| formula | symmetry | functional | result |
|---|---|---|---|
| magnesium mercury fluoride (Mg2HgF6) | Pbcn | r²SCAN | density ρ 5.51 g/cm³; E_hull (compound itself excluded from the hull) 25 meV atom⁻¹; crystal binding energy relative to isolated atoms 4.09 eV atom⁻¹ |
| anti-Ruddlesden–Popper Ba4As2O | - | r²SCAN | density ρ 5.14 g/cm³; E_hull (compound itself excluded from the hull) -18 meV atom⁻¹; crystal binding energy relative to isolated atoms 4.16 eV atom⁻¹ |
| lutetium titanium germanide (LuTiGe) | P4/nmm | r²SCAN | density ρ 8.22 g/cm³; E_hull (compound itself excluded from the hull) -53 meV atom⁻¹; crystal binding energy relative to isolated atoms 5.08 eV atom⁻¹; density of states at the Fermi energy 0.40 per eV per atom |
| yttrium osmium iridium boride (YOsIrB2) | F222 | GGA-PBE | density ρ 11.09 g/cm³; crystal binding energy relative to isolated atoms 7.12 eV atom⁻¹; density of states at the Fermi energy 0.23 per eV per atom |